Calculated properties

* BaAu11Si (C2/m, monoclinic): r²SCAN distance between the nearest gold and silicon atoms 2.46 Å, Au–Au nearest-neighbor distance 2.76 Å, distance between the nearest barium and gold atoms 3.43 Å
* Sr2ZnO2Cl2 (I4/mmm, tetragonal): r2SCAN with spin–orbit coupling SOC-induced valence-band spin splitting 0.00 meV, k-linear spin-splitting coefficient of the valence band 0.00 eV Å, SOC-induced conduction-band spin splitting 0.00 meV, linear spin-splitting coefficient of the conduction band 0.00 eV Å
* Cs3Ag3Ta2S8 (C2): r2SCAN+rVV10 band-gap shift per unit pressure -115 meV/GPa, calculated change in band gap per unit volumetric strain 1.71 eV, calculated slope of the minimum direct gap vs. ln(V/V0) 0.10 eV, modulus of hydrostatic compression 14.8 GPa
* Y2Ir4GaSn3 (P-4m2, tetragonal): r²SCAN electronic density of states at the Fermi level N(EF) 0.62 per eV per atom
* La2RuAu (P2/m, monoclinic): r²SCAN interband contribution to ε2 at 3 eV 16, interband contribution to ε2 at 5 eV 7.8
* MgTi4Rh5 (P4/mmm): r²SCAN resistivity–mean free path product along the worst axis 49.8 ×10⁻¹⁶ Ω m²
* Ni6Ga2N (P4/mmm, tetragonal): r²SCAN distance between the nearest nickel and nitrogen atoms 1.84 Å, distance between the nearest nickel and gallium atoms 2.47 Å
* UO2(C2O4)·3H2O (P21/c): r2SCAN+rVV10 shifted to the HSE06 gap absorption threshold for vertical transitions at α = 1 μm⁻¹ 4.44 eV, calculated optical absorption onset relative to Eg 0.11 eV, absorption threshold for vertical transitions at α = 10 μm⁻¹ 4.81 eV, direct optical absorption coefficient α at λ = 589 nm 0.00 per μm, ideal PCE at 0.5 μm absorber thickness (direct transitions only) 0.0 %
* C8H7NO4S (P-1): r2SCAN+rVV10 n(C 2p) per atom summed over filled states 2.7, VBM-referenced center of mass of the occupied C 2p partial DOS -5.45 eV, n(H 1s) per atom summed over filled states 0.6, VBM-referenced center of mass of the occupied H 1s partial DOS -6.49 eV, n(O 2p) per atom summed over filled states 4.5, VBM-referenced center of mass of the occupied O 2p partial DOS -4.48 eV
* MgCrF5 (P2_1/c, monoclinic): r2SCAN+U magnetic moment on the chromium atom 2.36 μ_B
* YPt9Sn2 (P4/mmm): r²SCAN interband contribution to ε2 at 3 eV 17, interband contribution to ε2 at 5 eV 9.2
* Re2P5 (P-1, triclinic): r²SCAN n(Re 5d) per atom summed over filled states 6.1, VBM-referenced center of mass of the occupied Re 5d partial DOS -3.25 eV, n(P 3p) per atom summed over filled states 3.4, VBM-referenced center of mass of the occupied P 3p partial DOS -4.73 eV
* Eu2MgVO6 (C2/m): r²SCAN distance between the nearest vanadium and oxygen atoms 1.87 Å, distance between the nearest magnesium and oxygen atoms 2.03 Å, distance between the nearest europium and oxygen atoms 2.38 Å
* C10H16N10OS2 (P-1): r2SCAN+rVV10 shifted to the HSE06 gap absorption threshold for vertical transitions at α = 1 μm⁻¹ 3.21 eV, calculated optical absorption onset relative to Eg 0.06 eV, absorption threshold for vertical transitions at α = 10 μm⁻¹ 3.28 eV, direct optical absorption coefficient α at λ = 589 nm 0.00 per μm, ideal PCE at 0.5 μm absorber thickness (direct transitions only) 2.7 %
* LiAg3Pt2O6 (C2/m, monoclinic): r²SCAN E(VB) − E(VB−1) 0.00 eV
* ordered KCd0.5Zn0.5Cl3 (R-3, rhombohedral): HSE calculated smallest direct band-gap energy Eg,dir 3.74 eV, calculated band gap including spin-orbit coupling 3.73 eV